Calculations on CsAlSiO4 (C2/m) with r²SCAN+rVV10 yield an enthalpy of formation of -3.06 eV per atom.
Calculations on YScSe3 (R3c) with r²SCAN+rVV10 yield an enthalpy of formation of -2.04 eV per atom.
Calculations on LuYCo10 (P6/mmm) with PBE yield an enthalpy of formation of -0.11 eV per atom.
Calculations on KOs2P2 (I4/mmm) with r²SCAN+rVV10 yield a V/N of 19.8 Å3/atom.
In the lab, CaPb2TeO6 (monoclinic) shows a density of 7.888 g/cm³ (X-ray density). With HSE06, we obtain for CaPb2TeO6 (R-3) a calculated minimum direct energy gap of 4.34 eV and a ρ_calc of 7.83 g/cm^3.
With r2SCAN, we obtain for NaCa2N6 (Immm) an enthalpy of formation of -0.44 eV per atom.
With HSE06, we obtain for LaNb3O6 (Cm) an Eg (HSE06) of 2.17 eV.
With r²SCAN+rVV10, we obtain for Te6ICl2 (C2/m) a V/N of 35.5 Å3/atom.
Calculations on CsBaAsP6 (P21/m) with PBEsol yield a calculated E_gap of 1.29 eV.
With r2SCAN, we obtain for Gd2RhIr (Fm-3m) a total magnetic moment per atom of 3.46 μB per atom.
Calculations on CeFe5Rh10 (I4/mmm) with r2SCAN yield an enthalpy of formation of -0.22 eV per atom.
With r2SCAN, we obtain for Ca2AgO3 (Immm) a V/N of 13.7 Å3/atom.
With r2SCAN, we obtain for Th6PdSi2 (I4/mcm) an enthalpy of formation of -0.49 eV per atom.
With HSE06, we obtain for trigonal HfMo2O8 (P-3m1) a calculated E_gap of 4.88 eV.
Calculations on Cs2PdBr5 (Cmcm) with r²SCAN+rVV10 yield an enthalpy of formation of -1.24 eV per atom.
Calculations on LiGa3 (Pm-3m) with r2SCAN yield a V/N of 16.0 Å3/atom.